Within RPBE//rev-vdW-DF2, the reaction Hf(CpH)(NH2)Cl2* → Hf(CpH)Cl2* + NH2* on Hf/N-terminated HfN(100) is found to have a barrier height from the adsorbed reactant to the transition state of 0.79 eV. The Si_{C}–H_{i} center in cubic diamond (C) (total magnetic moment 1 μB for q = 0 and 0 μB for q = -1, metastable configuration at q = 0) was studied in r2SCAN meta-GGA (remark: the pair isn't bound at some charges; such values missed their lab check), where its emission FWHM at 0 K for electron capture in charge state 0 equals 0.37 eV and its emission FWHM at 0 K for hole capture in charge state -1 equals 0.40 eV. Within harmonic transition-state theory on r2SCAN+rVV10//rev-vdW-DF2, the reaction CN* → C* + N* on Al/Cu-terminated θ-CuAl2(101) (remark: the same calculation in rev-vdW-DF2 missed its lab check on barriers; the surface itself rearranges; the saddle has no imaginary mode on a rigid slab) is found to have a base-10 logarithm of the per-site reverse rate constant in s⁻¹ at 300 °C and unit coverages of -6.0. Within ωB97M-V/SMD//B3LYP-D4, the second transition state in the aqueous cleavage of the Si-Si bond of SiF3-Si(SiH3)(GeH3)2 (a cluster model of SiGe) by HF (3 further explicit waters, etchant at 1 mol/L, associative path; at this point: Si-Si breaks) is found to have a WBI of the Si–Si bond to the leaving group of 0.15, an IAO atomic charge at the Si centre of 2.13 e and a q_IAO(leaving Si) of -0.43 e. the gas-phase reaction WH3Cl2 + H2 → WH4Cl + HCl was studied in collision-limit rate theory on PBE0-D3(BJ)//ωB97X-D3(BJ) (remark: the same calculation in ωB97M-V missed its lab check on rates; no saddle was found, and the real rate may be far lower; a second search found a slower path, over a saddle; strong spin-orbit coupling is left out), where its upper limit to log₁₀ k at 100 °C (high-pressure limit, k in cm³ molecule⁻¹ s⁻¹) equals -27.5, its upper limit to log₁₀ k at 200 °C (high-pressure limit, k in cm³ molecule⁻¹ s⁻¹) equals -23.3, its upper limit to log₁₀ k at 300 °C (high-pressure limit, k in cm³ molecule⁻¹ s⁻¹) equals -20.6 and its upper limit to log₁₀ k at 400 °C (high-pressure limit, k in cm³ molecule⁻¹ s⁻¹) equals -18.7. Within r2SCAN+rVV10, the etch step (*Si)2(*SiCl)SiCl + Cl2(g) → (*Si)2SiCl2 + *SiCl2 (Cl2 breaking the Si-Si dimer bond; biaxially strained by -2%) on (2×1) Si(100) with one chlorine atom chemisorbed on each atom of the surface dimers (lateral cell size: 1.14 nm²) is found to have a shorter of the two new Si-Cl bond lengths in the product of 2.11 angstrom and an interatomic distance of the longer newly formed Si-Cl bond in the product of 2.11 angstrom. Si-Si bond cleavage in Si(SiH3)2(OH)-SiH3 (a cluster model of silicon) by NH3 in aqueous solution (associative attack at 1 molar etchant, with 3 more water molecules included explicitly) was studied in ωB97M-V/C-PCM//B3LYP-D4 (remark: this method missed its lab check; no saddle was found, so a constrained structure stands in for it), where its ΔG‡(TS1) vs. separated reactants (Si–N formation, 25 °C) equals 58.4 kJ mol⁻¹ and its G_rel of the second TS (Si–Si bond rupture, 25 °C, zero at the isolated reactants) equals 120.9 kJ mol⁻¹. Within RPBE on rescaled r2SCAN geometries, a free-standing (001) nanofilm (thickness 0.55 nm) of Si2 Zr1 in Cmcm, #63 (3-monolayer film, J ∥ [1-10], 300 K) (remark: not checked against measurements) is found to have a ballistic conductance per width G/W at -0.2 eV relative to the Fermi level of 3.60 G₀/nm, a ballistic conductance per width G/W at -0.1 eV relative to the Fermi level of 3.63 G₀/nm, a ballistic conductance per width G/W at +0.1 eV relative to the Fermi level of 3.46 G₀/nm and a ballistic conductance per width G/W at +0.2 eV relative to the Fermi level of 2.86 G₀/nm. gaseous YCl2(NMe2) (name: dichloro(dimethylamido)yttrium) was studied in ωB97M-V//ωB97X-D3(BJ), where its change in cation energy upon geometry optimization from the neutral structure equals -0.61 eV and its energy of the relaxed anion relative to the anion at the neutral geometry equals -0.14 eV. Within one-shot HSE06 on r2SCAN+rVV10 orbitals and geometries, a free-standing (10-10) film of hexagonal La2O3, space group P-3m1, 5 cation layers thick (Miller indices referred to a 3.9 × 3.9 × 6.1 Å cell, clean surface) (remark: not checked against measurements; the k-mesh can miss a band edge) is found to have a bulk-based electron affinity of the surface with the higher vacuum level of 0.95 eV and an electron affinity from the bulk CBM at the surface with the lower vacuum level of 0.92 eV. Within HSE06 hybrid DFT, Pd on In's site in In3AlAs4 in P-43m (an ordered alloy) is found to have an emission FWHM at 300 K for electron capture in charge state 0 of 0.22 eV. the reaction MoHCp(CO)3* → MoCp(CO)3* + H* on Mo(110) precovered with 9.1 NH per nm² (periodic surface cell of 1.75 square nanometres) was studied in harmonic transition-state theory on RPBE//rev-vdW-DF2 (remark: an adsorbed state may be short-lived; it may split as it lands; the layer has a lower arrangement that the search missed; no saddle was found on the path; may be too fast, as any rise to the separated fragments isn't counted), where its log10 k_fwd (s⁻¹) at 200 °C equals 9.3, its log10 k_fwd (s⁻¹) at 300 °C equals 10.1 and its log10 k_fwd (s⁻¹) at 400 °C equals 10.6. The etch step (*CH2)2(*O)SiF + HF(g) + NH3(g) → (*CH2)2SiF2 + *OH + NH3(g) (HF breaking the Si-O back bond, with NH3 as the proton's relay; CH2 in place of two of the site's O neighbours) on α-cristobalite SiO2(101) with 4.9 single silanols per nm² (1.63 nm² cell) was studied in rev-vdW-DF2//r2SCAN+rVV10 (remark: not checked against measurements), where its total adsorption energy of the two co-adsorbed reactants (negative for exothermic adsorption) equals -1.48 eV, its reaction energy from separated reactants to separated products equals 0.06 eV, its energy of the separated products relative to the separated reactants for the best site found equals -0.12 eV and its final-state energy relative to the separated reactants (products still adsorbed) equals -0.43 eV. aqueous Hf–N bond scission via acid hydrolysis with H3O⁺ in a HfF3-NH2 cluster representing the oxidized surface of hafnium nitride (explicit solvation by 3 extra waters, 1 molar etchant, hydrolytic mechanism) was studied in LC-ωPBE-D3(BJ)/SMD//B3LYP-D4 (remark: this method missed its lab check; the change with temperature is unreliable; the metal has fewer neighbors than in many solids, so may react far more easily than its film; the metal may hold too few waters; ωB97M-V's barriers on metals are below measured ones), where its log₁₀(k_TST/s⁻¹) per bond (80 °C, [etchant] = 1 M) equals 5.7 and its log₁₀(k_TST/s⁻¹) per bond (160 °C, [etchant] = 1 M) equals 7.2. decomposition of adsorbed CHN(C)CHCHN to adsorbed CHCHN and adsorbed CHNC on Co/Si-terminated CoSi2(110) was studied in rev-vdW-DF2 (remark: not checked against measurements; the surface itself rearranges), where its surface reaction energy ΔE, each adsorbate in its own cell equals -0.40 eV. Co_{Y} in cubic Y2O3 in Ia-3, #206 (charge +2, spin 3, on the Y site with 6 O at a mean 2.28 Å, about C1 symmetry, nucleus: O with 3 Y at 2.25 to 2.35 Å, 2.85 Å from the atom with the most spin) was studied in DD-PBE0 on HSE06 geometries (remark: a lower, rearranged state exists), where its Fermi contact hyperfine coupling a_iso of ¹⁷O equals -6.80 MHz, its ¹⁷O anisotropic HFCC A_aniso (A∥ = A_iso + 2A_aniso) equals -20.7 MHz, its quadrupolar coupling constant χ of oxygen-17 equals -14.9 MHz and its net spin within the atom's Voronoi cell equals 0.828 electrons. Within r2SCAN meta-GGA, an O atom (bonded to 1 In and 2 Ga; to 1 In, 2 Ga and 1 Zn without the defect; 1.79 Å from the defect) at interstitial H (charge +1; as a hydroxyl; nearest metals Zn at 2.3 Å, Zn at 2.4 Å, Ga at 2.8 Å, Zn at 3.1 Å and Ga at 3.2 Å) in amorphous In-Ga-Zn oxide (In:Ga:Zn = 1:1:2) (remark: such values missed their lab check; a learned potential made the glass; the sign means little, as η is near 1) is found to have a ¹⁷O C_Q of -2.77 MHz and a ηQ of 0.92. P on Se's site in Zn4SeS3 in P-43m (an ordered alloy) was studied in r2SCAN with HSE06 band edges (remark: this method missed its lab check), where its highest thermodynamically stable charge state equals 1 e and its lowest thermodynamically stable charge state equals -1 e. Within HSE06 hybrid DFT, Be_{In} in Al3 As4 In1 in P-43m, #215 (alloy with an ordered atomic arrangement) is found to have a shortest Be–As separation, defect charge -1 of 2.31 angstrom and a Be displacement from the ideal lattice site, charge state -1 of 0.01 angstrom. Al(CH3)3Cl* → Al(CH3)2Cl* + CH3* on Rh(100) was studied in harmonic transition-state theory on optB88-vdW//rev-vdW-DF2 (remark: the same calculation in rev-vdW-DF2 missed its lab check on barriers; further bonds break past the saddle), where its log10 k_fwd (s⁻¹) at 200 °C equals 11.9, its log10 k_fwd (s⁻¹) at 300 °C equals 12.0, its log10 k_fwd (s⁻¹) at 400 °C equals 12.1 and its base-10 logarithm of the per-site reverse rate constant in s⁻¹ at 300 °C and unit coverages equals 2.5. The H_{i}–H_{i} center in α-quartz GeO2 in P3121, #152 (charge 0, C2 symmetry, local vibrational mode: the 4th highest of 5, mainly a rattling of the whole H2 molecule, in a phonon gap) was studied in r2SCAN meta-GGA (remark: its lab check passed, but had no case like this; may lie within the host's longitudinal optical band), where its vibrational frequency in the harmonic approximation equals 633 1/cm. An O atom (bonded to C and Si, and to Al of the surface) of intact adsorbed Si(OEt)4 on amorphous Al2O3 with a surface OH density of 7.2 nm⁻² (surface coverage 0.45 nm⁻²) was studied in HSE06 ΔSCF on r2SCAN+rVV10 geometries (remark: not checked against measurements; one small patch, and a learned potential made the glass; the surface is metastable, as it has a lower form), where its O 1s CLS (ref. O bonded to C and Si in Si(OEt)4 gas) equals 1.06 eV. Within LAK on r2SCAN geometries, an In atom (bonded to 6 O; 2.50 Å from the defect) at an O vacancy holding two H (charge +2; as one H on metal and a hydroxyl; the missing O was bonded to 4 In; nearest metals In at 2.1 Å, In at 2.2 Å, In at 2.5 Å, In at 2.6 Å and Ga at 3.6 Å) in amorphous In-Ga mixed oxide with a molar In-to-Ga ratio of 2:1 (remark: such values missed their lab check, which had only other elements; a learned potential made the glass) is found to have a C_Q(¹¹⁵In) of -269 MHz. A Si atom (in I2Si; bonded to 2 I, and to Ta of the surface) of reacted SiI4 (split into I2Si (on Ta) and 2 × I (on Ta)) on clean cubic TaN(100) in a distorted geometry (surface coverage 0.65 nm⁻²) was studied in RPBE ΔSCF on r2SCAN+rVV10 geometries (remark: not checked against measurements; the thin slab distorts; the surface is metastable, as it has a lower form; the slab is probably too thin, so it may be 0.4 eV off; other products may be lower), where its Si 2p3/2 BE shift from Si with 4 bonded I neighbors in SiI4 vapor (WF of the adsorbate-free surface added) equals -5.64 eV.